DFT results

crystal	symmetry	functional	result
TiFeAl	I4mm	r2SCAN	atomic volume 14.0 A^3/atom
Sr$_{2}$MgO$_{2}$(SO$_{4}$)	Cmme	r2SCAN	ρ$_{calc}$ 4.19 g/cm³; energy relative to competing phases 79 meV per atom; E$_{coh}$ per atom 5.09 eV per atom
K$_{2}$CoO$_{3}$	Cmcm	r2SCAN	ρ$_{calc}$ 2.86 g/cm³; energy relative to competing phases 31 meV per atom; E$_{coh}$ per atom 3.96 eV per atom
ZrSnGe	P2$_{1}$/m	r2SCAN	E$_{form}$ -0.48 eV per atom